DFT results

BEEF-vdW gives Cu2C4N2H4IBr (P1) (remark: doubtful) a hole mass (harmonic mean over directions) of 1.487 m_e.
r²SCAN gives TlCs2PO4 (Imm2) (remark: doubtful) a hole mass (harmonic mean over directions) of 3.006 m_e.
GGA-PBEsol predicts that Cs3KI4 (Cmmm) (remark: doubtful) has a hole mass (harmonic mean over directions) of 1.079 m_e.
r²SCAN gives GaInB2N4 (R3m) a hole mass (harmonic mean over directions) of 0.584 m_e.
r2SCAN+D3(BJ) predicts that MoMgSrBaO6 (F-43m) (remark: doubtful) has a hole mass (harmonic mean over directions) of 1.485 m_e.
LDA predicts that Ca2S3O3 (C2) has a hole mass (harmonic mean over directions) of 0.825 m_e.
r2SCAN+SOC gives Na3H2F (Immm) a hole mass (harmonic mean over directions) of 1.733 m_e.
r²SCAN predicts that CaIn2O4 (P21/m) has a hole mass (harmonic mean over directions) of 1.850 m_e.